{"formula": "MgCd7S8", "sg": "P3m1", "xc": "PBEsol", "incompressibility [GPa]": 61}
{"formula": "K2NaI2Br", "sg": "No. 71", "xc": "PBEsol", "elastic-constant Debye temperature T_D [K]": 148.7}
{"formula": "Na2SnZrTe4", "sg": "P2/m", "xc": "PET-OMAD-S (machine-learned potential)", "formation energy [eV per atom]": -0.76}
{"formula": "InCu2Bi", "sg": "No. 6", "case": "pressure: 8 GPa", "xc": "r2SCAN", "frequency of the lowest Γ-point optical mode (negative values denote imaginary frequencies) [1/cm]": 80.75}
{"formula": "CsZn4P2As", "sg": "No. 123", "xc": "PBEsol", "formation energy [eV per atom]": -0.29}
{"formula": "Ca2AlVO6", "sg": "No. 225", "xc": "AM05", "remark": "doubtful", "CBM effective mass [m₀]": 1.13}
{"formula": "Sr3Al2As3P", "sg": "C2", "xc": "r2SCAN", "average high-frequency dielectric constant": 7.797, "zero-frequency electronic refractive index (directional average)": 2.792}
{"formula": "Ti2FeIr2PdAl2", "sg": "No. 115", "xc": "PBEsol", "electronic DOS in a window of about ±0.2 eV centered on the Fermi energy [states/eV per atom]": 0.470, "spin polarization around the Fermi energy [%]": 31.10, "largest single-site spin moment (m_max) [μ_B]": 0.716}
{"formula": "monoclinic Cu2GeS3", "case": "(001) plane strained biaxially by -0.75%", "xc": "PET-OMat-S (machine-learned potential)", "strain energy per atom [meV per atom]": 0.952, "average in-plane stress (tensile positive) [GPa]": -1.097}
{"formula": "YAg2GaSi", "sg": "Cmcm", "xc": "HSE06", "electronic DOS in a window of about ±0.4 eV centered on the Fermi energy [states/eV per atom]": 0.283, "ΔE_mix vs. I4/mmm YAg2Si2 and I4/mmm YAg2Ga2 [meV per atom]": -4.487}
{"formula": "Sn2Ge3", "sg": "R-3m", "xc": "LDA", "cell volume per atom [Å³/atom]": 27.1}
{"formula": "Sr2RuAuSi2", "sg": "P-4m2", "xc": "HSE06", "remark": "doubtful: it includes the strain energy of another functional's geometry", "formation energy [eV per atom]": -0.46}
{"formula": "SrCuZnGa2", "sg": "No. 119", "xc": "PET-OMAD-S (machine-learned potential)", "formation energy [eV per atom]": -0.33}
{"formula": "GaIn3As2BiSb", "sg": "No. 8", "xc": "PBEsol", "frequency of the lowest Γ-point optical mode (negative values denote imaginary frequencies) [1/cm]": 23.63}
{"formula": "K2ZrH6", "sg": "No. 189", "xc": "r2SCAN", "ε(0)": 7.2}
{"formula": "Cr3S2", "sg": "No. 139", "xc": "rVV10", "incompressibility [GPa]": 76}